Simulation summary

monoclinic (P21/c) ZrO2 with Tm on 6.25% of the cation sites and compensating vacancies on 1.56% of the O sites, stress-free, one quasi-random Zr30Tm2O63 cell; r2SCAN+rVV10; monoclinic angle 99.1 degrees; volume per cation site 35.31 Å³